Compound	Symmetry	System	Theory	Remark	Lowest stable charge state [e]
Pb2ZrTiO6	R3m	Mo on Pb's site, on the 3a site with 9 O neighbours at a mean 2.77 Å	r2SCAN with HSE06 band edges	a lower state may be missing; the carriers may be the host's own; a charge may not be stable	-4